Relaxed structures from a DFT study of In on P's site near the interface of Al2O3 on In-terminated InP(001)

They can include metastable forms and reference structures, such as a clean host or a free molecule. Learned potentials proposed many of the starting structures, and made any amorphous part.

A periodic cell (Al58H2In57O98P47, charge +2), relaxed in r2SCAN:
262
Lattice="11.8136 0 0 0 11.8136 0 0.3338 0.4991 31.6408" pbc="T T T"
In 0.519 0.054 0.097
In 11.177 6.895 0.109
O 7.86 10.893 0.089
In 2.788 3.057 0.334
In 5.987 11.808 0.48
In 2.986 9.036 1.023
In 8.886 9.366 0.996
In 11.246 4.513 1.346
P 4.49 4.723 1.518
P 7.464 1.78 1.614
P 7.425 7.432 1.731
P 1.622 1.508 1.945
P 1.384 7.394 1.871
P 10.702 10.787 1.924
P 4.62 10.522 2.11
In 5.93 3.286 3.079
In 9.014 0.334 3.22
In 3.101 6.048 3.259
In 6.078 8.921 3.43
In 0.167 9.12 3.36
In 3.11 0.218 3.506
In 0.173 2.951 3.479
In 8.773 6.303 3.532
P 4.678 1.756 4.746
P 7.464 4.554 4.735
P 7.594 10.543 4.693
P 1.676 4.559 4.779
P 4.513 7.511 4.812
P 10.509 7.585 4.794
P 10.395 1.651 4.894
P 1.641 10.505 4.89
In 6.096 0.188 6.216
In 0.117 0.164 6.322
In 3.153 3.131 6.29
In 8.958 3.167 6.329
In 0.183 6.048 6.253
In 6.026 6.067 6.289
In 3.105 9.025 6.34
In 9.005 9.09 6.274
P 1.619 1.677 7.718
P 10.466 4.645 7.728
P 1.6 7.55 7.748
P 7.508 7.594 7.695
P 4.594 10.556 7.709
P 7.505 1.655 7.754
P 4.579 4.61 7.769
P 10.463 10.51 7.774
In 3.085 0.192 9.207
In 8.989 0.19 9.242
In 0.129 3.144 9.208
In 6.042 3.134 9.249
In 3.084 6.088 9.228
In 8.99 6.134 9.202
In 0.121 9.024 9.237
In 6.034 9.063 9.209
P 4.535 1.679 10.683
P 10.473 1.671 10.681
P 1.573 4.647 10.672
P 7.518 4.654 10.661
P 4.566 7.566 10.668
P 10.457 7.568 10.702
P 1.578 10.544 10.66
P 7.503 10.526 10.682
In 6.044 0.224 12.147
In 3.044 3.171 12.134
In 9 3.184 12.13
In 3.029 9.022 12.096
In 6.051 6.111 12.178
In 11.921 6.093 12.202
In 8.966 9.043 12.164
In 11.923 11.997 12.194
P 4.517 10.507 13.491
P 7.513 1.743 13.584
P 1.546 1.751 13.612
P 4.534 4.628 13.601
P 1.567 7.611 13.645
P 10.401 10.523 13.64
P 10.448 4.611 13.665
P 7.545 7.554 13.67
In 3.08 12.026 14.914
In 6.033 9.138 14.99
In 8.958 0.269 15.084
In 5.988 3.149 15.092
In 3.049 6.09 15.066
In 11.808 8.994 15.144
In 11.876 3.15 15.207
In 8.998 6.045 15.197
P 1.452 10.716 16.362
P 4.659 1.453 16.456
P 4.639 7.564 16.453
P 7.308 10.753 16.467
P 7.467 4.548 16.65
P 1.596 4.676 16.591
P 10.431 1.613 16.682
P 10.521 7.427 16.757
In 3.006 9.105 17.461
In 8.841 9.103 17.544
In 3.046 2.9 17.657
In 6.351 6.405 17.957
In 0.364 0.383 18.18
In 8.861 2.961 18.182
O 1.497 7.95 18.34
In 0.513 6.146 18.445
In 6.028 0.338 18.456
O 7.3 8.098 18.584
O 1.492 2.012 18.787
O 7.74 1.406 19.151
O 4.414 3.312 19.157
H 9.619 4.028 19.312
O 2.624 10.172 19.293
O 8.568 10.255 19.343
O 3.299 5.976 19.656
Al 1.265 9.001 19.716
O 4.284 0.685 19.765
O 5.58 10.242 19.775
O 0.648 4.587 19.905
Al 7.09 9.296 19.882
O 11.36 9.337 19.927
Al 4.536 4.826 19.985
O 6.011 5.828 19.958
O 11.5 11.777 20.101
Al 1.07 2.91 20.231
Al 10.045 10.662 20.295
Al 3.925 10.85 20.309
O 11.708 6.958 20.613
Al 4.326 2.235 20.742
Al 7.897 1.435 20.955
O 11.357 2.465 21.015
O 6.189 2.19 21.137
Al 3.015 6.811 21.124
O 2.224 8.343 21.073
O 2.538 2.928 21.224
O 9.464 0.465 21.324
Al 0.384 5.499 21.381
O 7.092 8.246 21.356
Al 6.13 6.729 21.518
Al 10.911 8.342 21.456
O 4.686 4.031 21.584
O 9.528 9.553 21.58
O 8.464 3.075 21.697
Al 11.316 0.786 21.758
O 3.127 10.665 21.98
Al 10.191 3.27 22.117
Al 6.628 3.693 22.116
O 2.047 5.658 22.134
O 4.466 6.912 22.125
O 7.241 11.99 22.163
O 4.209 1.198 22.36
O 10.849 4.902 22.373
O 1.166 0.914 22.548
O 6.846 5.456 22.542
Al 3.002 4.076 22.574
O 9.794 7.397 22.602
Al 8.408 8.585 22.631
O 0.283 9.09 22.624
Al 2.106 9.268 22.596
Al 5.885 1.104 22.82
Al 8.879 11.562 23.007
Al 2.788 12.147 22.992
O 10.77 11.512 23.214
O 10.878 2.373 23.482
O 6.431 2.714 23.588
Al 10.159 6.027 23.609
O 1.536 3.739 23.751
O 2.806 8.111 23.772
O 8.46 10.008 23.81
Al 0.934 2.069 23.925
O 4.058 4.746 23.876
Al 3.728 6.563 23.94
Al 11.706 10.244 23.924
O 7.524 7.725 23.983
O 8.735 1.134 24.208
Al 7.122 6.04 24.229
O 1.709 10.34 24.222
O 8.845 5.217 24.446
O 6.059 0.479 24.618
O 2.714 1.223 24.551
O 11.624 6.372 24.575
Al 7.23 1.782 24.829
Al 1.1 5.122 24.842
O 5.232 6.845 24.83
Al 10.206 1.697 25.106
Al 2.299 8.972 25.234
Al 8.073 8.986 25.216
O 10.914 9.582 25.348
O 11.985 1.487 25.404
Al 4.944 4.565 25.383
O 6.688 4.792 25.427
O 2.514 5.987 25.382
O 6.257 9.59 25.535
O 9.354 7.636 25.726
Al 11.269 7.773 25.833
Al 8.415 4.173 25.887
Al 3.658 1.393 26.037
Al 5.3 8.192 25.984
O 4.55 2.973 26.14
O 10.101 3.349 26.055
Al 6.03 11.258 26.064
O 7.727 2.54 26.305
O 0.971 4.296 26.438
O 1.138 8.331 26.385
O 3.63 8.735 26.354
O 9.67 0.525 26.553
O 8.467 9.799 26.795
Al 10.181 10.55 26.765
O 4.522 11.82 26.76
Al 0.755 0.994 26.933
O 4.38 5.334 26.998
Al 2.514 5.101 27.144
O 12.052 11.2 27.149
Al 11.377 3.62 27.25
O 10.989 6.518 27.166
Al 9.234 6.698 27.197
O 6.415 7.513 27.231
O 2.372 1.447 27.295
O 8.532 5.108 27.427
O 6.893 12.091 27.453
Al 8.336 1.333 27.609
Al 2.514 8.07 27.729
Al 4.698 3.643 27.896
O 11.569 2.013 28.043
O 1.813 6.43 28.129
Al 7.495 8.95 28.13
Al 5.405 6.372 28.238
O 10.703 9.518 28.249
O 2.969 3.796 28.403
Al 5.305 12.124 28.537
O 4.819 2.066 28.632
Al 11.958 6.193 28.567
O 4.042 7.546 28.574
O 8.706 7.569 28.577
O 5.913 9.773 28.552
Al 0.39 10.312 28.63
O 5.991 4.694 28.668
O 1.951 9.488 28.844
Al 3.016 1.877 28.938
O 8.268 2.783 28.901
Al 7.709 4.453 28.858
O 11.632 4.458 28.867
O 9.163 0.502 29.133
Al 10.799 1.075 29.346
O 3.613 11.92 29.351
Al 5.099 8.588 29.538
Al 9.852 8.59 29.502
O 8.329 9.668 29.591
O 11.304 7.295 29.703
O 11.862 11.59 29.849
O 6.076 7.151 29.91
Al 2.949 10.475 29.986
Al 7.972 11.297 29.974
Al 0.503 3.388 30.143
O 6.377 12.09 30.051
O 1.698 2.072 30.165
O 10.845 2.364 30.638
O 8.057 4.869 30.58
O 4.143 9.383 30.724
H 4.297 2.823 30.917
In 8.762 2.863 30.979
O 10.334 8.973 31.186
O 1.149 4.405 31.444
O 2.101 10.765 31.491
In 6.719 6.191 31.604

A periodic cell (Al58H2In57O98P47, charge +3, net moment 1 μB), relaxed in r2SCAN:
262
Lattice="11.8136 0 0 0 11.8136 0 0.3338 0.4991 31.6408" pbc="T T T"
H 4.28 1.535 0.068
In 11.47 7.117 0.091
O 7.71 10.92 0.133
In 2.724 2.776 0.31
In 0.265 11.606 0.273
In 5.742 0.223 0.361
In 8.672 9.291 0.894
In 3.024 9.07 1.02
P 4.416 4.545 1.341
In 11.164 4.563 1.393
P 7.472 1.764 1.586
P 7.325 7.336 1.716
P 1.442 1.378 1.946
P 1.403 7.434 1.906
P 10.497 10.597 2.002
P 4.648 10.541 2.093
In 5.905 3.22 3.018
In 3.095 5.871 3.147
In 8.883 0.292 3.212
In 6.009 8.874 3.419
In 0.081 9.066 3.447
In 3.056 0.14 3.485
In 8.758 6.218 3.464
In 0.131 2.838 3.553
P 4.61 1.719 4.694
P 1.608 4.517 4.733
P 7.4 4.516 4.69
P 4.421 7.417 4.725
P 7.516 10.484 4.696
P 10.429 7.509 4.806
P 10.291 1.582 4.895
P 1.585 10.464 4.899
In 6.015 0.148 6.199
In 5.966 6.027 6.247
In 11.872 0.121 6.338
In 3.107 3.08 6.269
In 8.87 3.132 6.321
In 0.12 5.998 6.26
In 3.05 8.942 6.312
In 8.936 9.046 6.278
P 1.569 1.644 7.7
P 7.43 1.61 7.735
P 4.521 4.577 7.735
P 10.405 4.588 7.712
P 1.545 7.498 7.735
P 7.436 7.545 7.673
P 4.529 10.494 7.675
P 10.402 10.466 7.767
In 3.039 0.147 9.189
In 8.931 0.162 9.234
In 5.984 3.104 9.236
In 11.894 3.108 9.207
In 3.041 6.05 9.223
In 8.936 6.097 9.187
In 5.982 9.029 9.199
In 11.89 8.988 9.233
P 7.468 4.619 10.643
P 1.534 10.511 10.645
P 4.486 1.641 10.661
P 10.425 1.635 10.667
P 1.528 4.613 10.659
P 4.522 7.533 10.655
P 10.407 7.532 10.681
P 7.454 10.492 10.666
In 6.007 0.202 12.138
In 3.008 3.143 12.125
In 8.962 3.161 12.121
In 2.995 8.999 12.091
In 6.016 6.087 12.172
In 11.885 6.071 12.193
In 8.93 9.018 12.152
In 11.887 11.972 12.187
P 4.485 10.487 13.482
P 1.514 1.726 13.599
P 7.479 1.72 13.571
P 4.501 4.602 13.586
P 1.534 7.588 13.632
P 10.368 10.498 13.626
P 10.416 4.588 13.651
P 7.514 7.532 13.657
In 3.058 12.015 14.911
In 6.014 9.127 14.982
In 8.938 0.255 15.074
In 5.965 3.135 15.087
In 3.028 6.076 15.056
In 11.787 8.983 15.136
In 11.858 3.14 15.198
In 8.975 6.029 15.19
P 4.624 7.55 16.439
P 1.433 10.704 16.354
P 4.641 1.44 16.452
P 7.291 10.743 16.459
P 7.444 4.539 16.642
P 1.579 4.665 16.583
P 10.416 1.602 16.666
P 10.501 7.416 16.746
In 2.999 9.1 17.449
In 8.832 9.102 17.539
In 3.047 2.905 17.658
In 6.345 6.411 17.952
In 0.365 0.393 18.166
In 8.856 2.96 18.168
O 1.494 7.946 18.337
In 0.494 6.151 18.43
In 6.033 0.34 18.454
O 7.29 8.104 18.585
O 1.492 2.018 18.788
O 7.747 1.406 19.149
O 4.423 3.322 19.151
H 9.631 4.028 19.286
O 2.634 10.172 19.28
O 8.577 10.256 19.339
O 3.33 5.996 19.647
Al 1.272 9.002 19.711
O 4.292 0.697 19.761
O 5.589 10.255 19.778
O 0.662 4.602 19.899
Al 7.097 9.304 19.884
O 11.371 9.353 19.929
Al 4.556 4.836 19.979
O 6.037 5.831 19.958
O 11.505 11.791 20.087
Al 1.08 2.925 20.23
Al 10.053 10.671 20.288
Al 3.93 10.86 20.299
O 11.722 6.979 20.613
Al 4.34 2.249 20.736
Al 7.915 1.448 20.953
O 11.373 2.481 21.029
O 6.207 2.206 21.135
Al 3.039 6.831 21.111
O 2.238 8.358 21.071
O 2.552 2.949 21.221
O 9.48 0.48 21.324
Al 0.411 5.521 21.373
O 7.113 8.262 21.364
Al 6.154 6.742 21.511
Al 10.928 8.363 21.459
O 4.706 4.047 21.58
O 9.544 9.575 21.586
Al 11.332 0.791 21.738
O 8.485 3.093 21.694
O 3.131 10.69 21.969
Al 10.209 3.294 22.124
Al 6.654 3.714 22.106
O 2.071 5.679 22.127
O 4.49 6.936 22.117
O 7.264 12.016 22.179
O 4.226 1.221 22.355
O 10.882 4.926 22.374
O 1.175 0.94 22.544
O 6.878 5.476 22.54
Al 3.024 4.098 22.568
O 9.818 7.42 22.613
Al 8.43 8.609 22.64
O 0.299 9.112 22.631
Al 2.12 9.29 22.589
Al 5.903 1.135 22.814
Al 8.901 11.585 23.015
Al 2.801 12.174 22.979
O 10.792 11.541 23.216
O 10.886 2.424 23.511
O 6.459 2.744 23.584
Al 10.204 6.051 23.608
O 1.56 3.766 23.755
O 2.832 8.14 23.767
O 8.494 10.03 23.825
Al 0.938 2.101 23.916
O 4.08 4.778 23.867
Al 3.76 6.595 23.918
Al 11.728 10.273 23.928
O 7.557 7.749 24.003
O 8.757 1.141 24.241
Al 7.186 6.056 24.218
O 1.731 10.368 24.224
O 8.897 5.234 24.448
O 2.734 1.253 24.538
O 6.06 0.521 24.617
O 11.655 6.402 24.593
Al 7.247 1.815 24.831
Al 1.13 5.148 24.843
O 5.254 6.863 24.829
Al 10.229 1.727 25.122
Al 2.335 9.005 25.228
Al 8.11 9.012 25.233
O 12.008 1.505 25.405
Al 4.99 4.632 25.361
O 6.738 4.828 25.428
O 2.546 6.017 25.384
O 10.948 9.62 25.369
O 6.294 9.624 25.542
O 9.393 7.666 25.743
Al 11.307 7.805 25.844
Al 8.46 4.201 25.894
Al 3.7 1.447 25.998
Al 5.341 8.216 25.974
O 4.606 3.02 26.122
O 10.14 3.366 26.094
Al 6.047 11.292 26.052
O 7.76 2.572 26.306
O 3.671 8.772 26.348
O 1 4.342 26.45
O 1.178 8.37 26.392
O 9.714 0.558 26.602
O 8.509 9.819 26.826
Al 10.212 10.574 26.786
O 4.544 11.876 26.761
Al 0.802 1.02 26.921
O 4.441 5.393 26.984
Al 2.562 5.157 27.121
O 11.029 6.582 27.209
Al 9.271 6.734 27.213
O 6.467 7.549 27.228
O 12.083 11.237 27.174
O 2.412 1.508 27.267
Al 11.429 3.641 27.269
O 8.579 5.141 27.433
O 6.914 12.129 27.426
Al 8.357 1.357 27.612
Al 2.555 8.11 27.723
Al 4.76 3.703 27.86
O 11.662 2.038 28.082
O 1.857 6.469 28.136
Al 5.449 6.418 28.23
Al 7.535 8.974 28.155
O 3.034 3.857 28.348
O 10.745 9.54 28.293
Al 5.319 12.197 28.504
Al 12.011 6.212 28.584
O 4.08 7.59 28.572
O 8.749 7.592 28.609
O 5.969 9.795 28.574
Al 0.434 10.34 28.637
O 4.858 2.145 28.658
O 6.04 4.739 28.671
Al 3.06 1.969 28.879
O 8.313 2.802 28.889
Al 7.757 4.473 28.852
O 11.668 4.482 28.89
O 1.987 9.521 28.859
O 9.175 0.521 29.186
Al 10.822 1.089 29.333
O 3.609 11.992 29.337
Al 5.125 8.628 29.546
Al 9.886 8.609 29.536
O 8.37 9.69 29.65
O 11.371 7.285 29.774
O 6.1 7.184 29.912
O 11.918 11.634 29.867
Al 2.965 10.544 29.99
Al 7.944 11.323 30.012
O 6.375 12.138 29.987
Al 0.509 3.436 30.199
O 1.947 2.35 30.252
O 10.899 2.347 30.648
O 8.096 4.856 30.582
O 4.161 9.444 30.719
In 8.788 2.832 30.964
O 10.37 8.984 31.226
O 1.024 4.464 31.543
O 2.078 10.748 31.501
In 6.704 6.137 31.557

A periodic cell (Al58H2In57O98P47, charge +4), relaxed in r2SCAN:
262
Lattice="11.8136 0 0 0 11.8136 0 0.3338 0.4991 31.6408" pbc="T T T"
H 4.307 1.58 0.005
O 7.745 10.933 0.146
In 2.809 2.83 0.249
In 0.339 11.727 0.164
In 5.776 0.233 0.359
In 8.813 9.349 0.875
In 3.061 8.979 1.085
P 4.496 4.578 1.314
In 11.563 4.877 1.332
P 7.484 1.769 1.572
P 7.457 7.378 1.652
P 1.31 7.316 1.806
P 1.526 1.425 1.894
P 10.605 10.7 1.962
P 4.637 10.548 2.063
In 5.953 3.24 3.013
In 3.224 5.867 3.137
In 8.917 0.313 3.183
In 8.823 6.229 3.439
In 6.09 8.896 3.355
In 0.091 9.072 3.392
In 3.08 0.159 3.495
In 0.241 2.817 3.567
P 4.643 1.742 4.668
P 7.442 4.548 4.661
P 1.648 4.573 4.683
P 4.48 7.466 4.678
P 7.553 10.513 4.659
P 10.319 1.633 4.846
P 10.457 7.547 4.784
P 1.603 10.458 4.854
In 6.048 0.169 6.18
In 0.145 6.041 6.244
In 6.006 6.054 6.226
In 0.083 0.134 6.304
In 3.14 3.1 6.251
In 8.9 3.169 6.309
In 3.082 8.969 6.292
In 8.958 9.075 6.264
P 4.561 10.517 7.643
P 7.463 1.633 7.702
P 1.593 1.66 7.659
P 4.551 4.603 7.7
P 10.444 4.617 7.683
P 1.58 7.522 7.708
P 7.467 7.568 7.651
P 10.425 10.496 7.74
In 3.066 0.165 9.168
In 8.955 0.187 9.223
In 0.107 3.124 9.186
In 6.008 3.119 9.216
In 3.064 6.064 9.205
In 8.973 6.12 9.172
In 6.003 9.048 9.183
In 11.908 9.006 9.218
P 4.51 1.656 10.637
P 10.45 1.661 10.642
P 1.554 4.624 10.634
P 7.51 4.627 10.605
P 4.543 7.546 10.622
P 1.56 10.526 10.614
P 7.472 10.514 10.637
P 10.43 7.551 10.673
In 6.027 0.212 12.128
In 3.026 3.152 12.111
In 8.986 3.175 12.12
In 6.057 6.101 12.125
In 3.008 9.001 12.07
In 8.933 9.038 12.145
In 11.909 6.072 12.186
In 11.906 11.986 12.158
P 4.564 4.601 13.532
P 4.503 10.483 13.455
P 1.528 1.732 13.582
P 7.505 1.722 13.561
P 1.543 7.604 13.617
P 7.501 7.551 13.633
P 10.38 10.53 13.587
P 10.425 4.611 13.655
In 3.059 11.99 14.881
In 3.122 6.114 14.969
In 6.015 9.137 14.995
In 8.949 0.248 15.083
In 5.996 3.141 15.08
In 11.724 8.969 15.118
In 11.805 3.088 15.185
In 9.012 6.118 15.191
P 1.406 10.706 16.315
P 4.725 1.347 16.403
P 1.785 4.498 16.415
P 4.588 7.59 16.477
P 7.323 10.717 16.476
P 7.479 4.552 16.616
P 10.429 1.564 16.707
P 10.555 7.413 16.754
In 2.929 9.143 17.499
In 3.111 2.705 17.643
In 8.87 9.063 17.554
In 6.356 6.404 17.914
In 0.414 0.317 18.22
In 8.848 2.945 18.167
In 1.353 5.856 18.423
O 1.478 7.871 18.351
In 6.042 12.089 18.463
O 7.287 8.085 18.582
O 1.479 2.019 18.801
O 7.718 1.393 19.16
O 4.384 3.314 19.161
H 9.568 3.979 19.345
O 2.479 10.163 19.312
O 8.519 10.248 19.365
O 3.222 5.96 19.679
O 4.25 0.68 19.757
Al 1.124 8.788 19.803
O 5.512 10.214 19.753
O 5.946 5.879 19.936
Al 7.045 9.288 19.865
O 11.25 9.334 19.915
O 0.665 4.617 19.952
Al 4.527 4.82 19.985
O 11.473 11.779 20.117
Al 1.069 2.917 20.256
Al 9.998 10.682 20.292
Al 3.837 10.836 20.279
Al 4.319 2.231 20.743
O 11.928 7.157 20.78
Al 7.89 1.452 20.96
O 11.355 2.49 21.037
O 6.181 2.21 21.146
O 2.34 8.397 21.089
O 2.538 2.944 21.242
Al 3.034 6.837 21.188
O 9.455 0.504 21.343
Al 0.406 5.589 21.393
O 7.092 8.268 21.367
Al 6.143 6.743 21.508
Al 10.894 8.429 21.522
O 4.683 4.064 21.588
Al 11.299 0.796 21.746
O 8.453 3.105 21.706
O 9.513 9.655 21.663
O 3.118 10.724 21.991
Al 10.182 3.324 22.107
Al 6.643 3.711 22.118
O 4.493 6.909 22.148
O 2.079 5.674 22.173
O 7.236 12.017 22.19
O 10.848 4.971 22.341
O 4.204 1.251 22.372
O 6.868 5.477 22.535
O 1.146 0.953 22.561
Al 3.017 4.087 22.592
O 9.792 7.457 22.627
O 0.31 9.208 22.614
Al 2.133 9.319 22.602
Al 8.385 8.638 22.657
Al 5.879 1.138 22.823
Al 2.782 0.387 22.991
Al 8.878 11.576 23.019
O 10.765 11.585 23.269
O 10.849 2.474 23.512
O 6.429 2.749 23.601
Al 10.175 6.067 23.608
O 1.54 3.777 23.772
O 2.813 8.136 23.787
Al 0.889 2.132 23.903
O 4.063 4.757 23.907
O 8.442 10.044 23.867
Al 11.733 10.318 23.947
Al 3.737 6.578 23.96
O 7.531 7.746 24.013
O 8.723 1.148 24.248
Al 7.154 6.053 24.221
O 1.73 10.378 24.263
O 8.872 5.242 24.448
O 6.022 0.528 24.64
O 2.725 1.247 24.563
O 11.625 6.399 24.614
Al 7.218 1.818 24.845
Al 1.111 5.153 24.864
O 5.234 6.858 24.858
Al 10.202 1.74 25.103
Al 2.314 9.004 25.244
Al 8.074 8.997 25.249
O 11.98 1.549 25.397
Al 4.978 4.582 25.39
O 6.718 4.822 25.438
O 2.525 6.018 25.422
O 10.924 9.605 25.351
O 6.262 9.61 25.565
O 9.37 7.658 25.768
Al 8.438 4.204 25.895
Al 11.279 7.803 25.863
Al 3.699 1.406 26.013
Al 5.315 8.206 25.998
O 10.109 3.376 26.102
Al 6.037 11.282 26.059
O 4.603 2.978 26.164
O 7.736 2.572 26.324
O 1.156 8.363 26.414
O 3.642 8.755 26.377
O 0.983 4.33 26.467
O 9.701 0.554 26.599
Al 10.165 10.571 26.74
O 8.472 9.81 26.837
O 4.531 11.831 26.796
Al 0.796 1.043 26.889
O 4.413 5.345 27.015
O 0.296 11.239 27.073
Al 2.535 5.117 27.155
Al 9.254 6.731 27.24
O 2.409 1.47 27.285
Al 11.394 3.657 27.275
O 11.014 6.597 27.264
O 6.442 7.54 27.259
O 8.553 5.141 27.442
O 6.907 12.111 27.44
Al 8.346 1.349 27.612
Al 2.532 8.043 27.706
Al 4.735 3.648 27.902
O 11.658 2.052 28.066
O 1.832 6.433 28.168
Al 5.43 6.379 28.243
Al 7.501 8.967 28.17
O 10.732 9.564 28.235
O 3.005 3.812 28.405
Al 0.429 10.363 28.526
Al 5.313 12.124 28.524
O 4.054 7.555 28.586
O 8.754 7.597 28.639
O 5.919 9.793 28.595
O 4.823 2.077 28.694
O 6.023 4.697 28.694
Al 11.984 6.228 28.654
Al 3.035 1.897 28.903
O 8.33 2.786 28.903
Al 7.748 4.447 28.854
O 11.633 4.487 28.914
O 1.898 9.424 28.913
O 9.191 0.506 29.188
Al 10.83 1.093 29.307
O 3.563 11.914 29.398
Al 9.883 8.666 29.513
Al 5.104 8.595 29.552
O 8.335 9.684 29.657
O 11.987 11.657 29.777
O 6.092 7.165 29.91
O 11.431 7.343 29.871
Al 2.923 10.451 30
Al 7.962 11.327 30.029
O 6.374 12.103 30.001
Al 0.547 3.434 30.178
O 1.916 2.251 30.283
O 8.127 4.859 30.567
O 10.948 2.324 30.656
O 4.11 9.369 30.745
In 8.838 2.854 30.974
O 10.516 9.302 31.07
In 0.574 8.525 31.273
O 1.187 4.508 31.439
In 6.789 6.172 31.549
O 1.864 10.443 31.472
